First-principles data

Formula  Symmetry  System  Method  Remark  Result
AuAg₅Ti₄  Amm2  -  MACE-MPA-0 (machine-learned potential)  -  volume per atom 17.4 Å3/atom
Ti3NbZn8  P3m1  Al substituting for Zn (site 1 of 4), 1 in 24  r2SCAN+rVV10  doubtful: it includes the strain energy of another functional's geometry  substitution energy -0.33 eV